Simulation summary

r2SCAN-D4//ωB97X-D3(BJ) run on the reactant complex of the gas-phase reaction MoO2Br2 + Si(NH2)(OSiH3)3 → MoO(OSi(OSiH3)3)(NH2)Br2, singlet; second reactant: a molecular model of an amino group on oxide; surface modeled: silicon oxynitride (remark: not checked against measurements) finished: enthalpy change from the free reactants at 298 K = -64.5 kJ mol⁻¹
r2SCAN-D4//ωB97X-D3(BJ) run on product complex formed when Ta(N(CH3)2)5 is protonolyzed by HCOOH in the gas phase to Ta(N(CH3)2)4(HCOO) and HN(CH3)2, S = 0 (remark: not checked against measurements) finished: enthalpy change from the free reactants at 298 K = -140.6 kJ mol⁻¹
ωB97M-V//ωB97X-D3(BJ) run on pre-reactive complex in the gas-phase insertion reaction of BCl3 with SiHCl to give BCl2SiHCl2, S = 0 (remark: not checked against measurements) finished: enthalpy change from the free reactants at 298 K = -63.3 kJ mol⁻¹
ωB97M-V//ωB97X-D3(BJ) run on the reactant complex of the gas-phase ligand exchange TaH(CH3)3Cl + AlH3 → TaH2(CH3)3 + AlH2Cl, singlet (remark: not checked against measurements) finished: enthalpy change from the free reactants at 298 K = -125.5 kJ mol⁻¹
PW6B95-D3(BJ)//ωB97X-D3(BJ) run on intermediate of the gas-phase ligand exchange Zr(N(CH3)2)4 + BH3 → ZrH(N(CH3)2)3 + BH2N(CH3)2, singlet state, old and new bonds both present (remark: not checked against measurements) finished: enthalpy change from the free reactants at 298 K = -221.6 kJ mol⁻¹
ωB97M-V//ωB97X-D3(BJ) run on the product complex of the gas-phase protolysis RhCl2I + HI → RhClI2 + HCl, triplet (remark: not checked against measurements) finished: enthalpy change from the free reactants at 298 K = -80.1 kJ mol⁻¹
ωB97M-V//ωB97X-D3(BJ) run on intermediate species in the vapor-phase ligand exchange of CuI with Al(CH3)2Cl producing CuCl and Al(CH3)2I, singlet state, old and new bonds both present (remark: not checked against measurements) finished: enthalpy change from the free reactants at 298 K = -142.0 kJ mol⁻¹
PBE0-D3(BJ)//ωB97X-D3(BJ) run on entrance-channel complex of the gas-phase GaF3 + CH3SH → Ga(CH3S)F2 + HF protolysis, S = 0 (remark: not checked against measurements) finished: enthalpy change from the free reactants at 298 K = -110.4 kJ mol⁻¹
ωB97M-V//ωB97X-D3(BJ) run on entrance-channel complex of gas-phase protonolysis, Nb(N(CH3)2)5 + HCOOH → Nb(N(CH3)2)4(HCOO) + HN(CH3)2, S = 0 (remark: not checked against measurements) finished: enthalpy change from the free reactants at 298 K = -40.7 kJ mol⁻¹
ωB97M-V//ωB97X-D3(BJ) run on entrance-channel complex of the gas-phase RuO(NH2)2F2 + NH3 → RuO(NH2)3F + HF protolysis, S = 0 (remark: not checked against measurements) finished: enthalpy change from the free reactants at 298 K = -24.8 kJ mol⁻¹
r2SCAN-D4//ωB97X-D3(BJ) run on the product complex of the gas-phase ligand exchange MoO2Br2 + In(CH3)3 → MoO2(CH3)Br + In(CH3)2Br, singlet (remark: not checked against measurements) finished: enthalpy change from the free reactants at 298 K = -111.6 kJ mol⁻¹
PBE0-D3(BJ)//ωB97X-D3(BJ) run on intermediate species in the vapor-phase ligand exchange of CuCl with Ga(CH3)3 producing Cu(CH3) and Ga(CH3)2Cl, singlet state, old and new bonds both present (remark: not checked against measurements) finished: enthalpy change from the free reactants at 298 K = -132.1 kJ mol⁻¹
PBE0-D3(BJ)//ωB97X-D3(BJ) run on reactant-complex minimum on the gas-phase potential energy surface for WCl5 + Si(NH2)(OSiH3)3 → W(NHSi(OSiH3)3)Cl4 + HCl, doublet; second reactant: a molecular model of an amino group on oxide; surface modeled: silicon oxynitride (remark: not checked against measurements; strong spin-orbit coupling is left out) finished: enthalpy change from the free reactants at 298 K = -116.1 kJ mol⁻¹
r2SCAN-D4//ωB97X-D3(BJ) run on product complex of the gas-phase abstraction Rh(Me-amd)(CO)2 + O → Rh(CH3NC(CH3)NCH2)(CO)2 + OH, triplet; Me-amd: N,N'-dimethylacetamidinate (remark: not checked against measurements) finished: enthalpy change from the free reactants at 298 K = -195.9 kJ mol⁻¹
PBE0-D3(BJ)//ωB97X-D3(BJ) run on post-reaction complex of the ligand exchange WOF4 + SiH2I2 → WOF3I + SiH2FI in the gas phase, S = 0 (remark: not checked against measurements) finished: enthalpy change from the free reactants at 298 K = -39.9 kJ mol⁻¹
PBE0-D3(BJ)//ωB97X-D3(BJ) run on intermediate of the gas-phase oxidative addition Rh(EtCp)(CO) + CH4 → RhH(EtCp)(CH3)(CO), singlet state, old and new bonds both present (remark: not checked against measurements) finished: enthalpy change from the free reactants at 298 K = -48.2 kJ mol⁻¹
ωB97M-V//ωB97X-D3(BJ) run on exit-channel complex of the protolysis GaF2I(g) + HI(g) → GaFI2(g) + HF(g), S = 0 (remark: not checked against measurements) finished: enthalpy change from the free reactants at 298 K = -73.5 kJ mol⁻¹
PW6B95-D3(BJ)//ωB97X-D3(BJ) run on post-reaction complex of the ligand exchange Hf(CH3O)(CH3)3 + Al(CH3)3 → Hf(CH3)4 + Al(CH3O)(CH3)2 in the gas phase, S = 0 (remark: not checked against measurements) finished: enthalpy change from the free reactants at 298 K = -99.7 kJ mol⁻¹
r2SCAN-D4//ωB97X-D3(BJ) (ωB97X-V for some structures) run on pre-reaction complex of the gas-phase ligand exchange WH3(O)F + AlH3 → WH4(O) + AlH2F, S = 0 (remark: not checked against measurements) finished: enthalpy change from the free reactants at 298 K = -139.4 kJ mol⁻¹
PW6B95-D3(BJ)//ωB97X-D3(BJ) (ωB97X-V for some structures) run on the product complex of the gas-phase protolysis RuHF4 + H2 → RuH2F3 + HF, quartet (remark: not checked against measurements) finished: enthalpy change from the free reactants at 298 K = 87.5 kJ mol⁻¹
ωB97M-V//ωB97X-D3(BJ) run on product complex of the gas-phase protolysis Ir(MeCp)(cod) + N2H4 → Ir(NH2NH)(cod) + MeCpH, singlet; MeCpH: 1-methylcyclopentadiene, cod: 1,5-cyclooctadiene (remark: not checked against measurements) finished: enthalpy change from the free reactants at 298 K = 83.4 kJ mol⁻¹
PW6B95-D3(BJ)//ωB97X-D3(BJ) run on the reactant complex of the gas-phase ligand exchange In(CH3)F2 + Al(CH3)3 → In(CH3)2F + Al(CH3)2F, singlet (remark: not checked against measurements) finished: enthalpy change from the free reactants at 298 K = -27.5 kJ mol⁻¹
PW6B95-D3(BJ)//ωB97X-D3(BJ) run on entrance-channel complex of the gas-phase Ti(CH3O)2Br2 + CH3OH → Ti(CH3O)3Br + HBr protolysis, S = 0 (remark: not checked against measurements) finished: enthalpy change from the free reactants at 298 K = -49.1 kJ mol⁻¹
ωB97M-V//ωB97X-D3(BJ) run on reactant-complex minimum on the gas-phase potential energy surface for the protolysis TiF4 + CH3C(O)OH → Ti(CH3C(O)O)F3 + HF, S = 0 (remark: not checked against measurements) finished: enthalpy change from the free reactants at 298 K = -69.0 kJ mol⁻¹